Computed values

With r²SCAN, we obtain for the (0001) face of NaLiAlGe (space group P$\bar{3}$m1, no. 164) a valence band maximum below the vacuum level of 2.32 eV.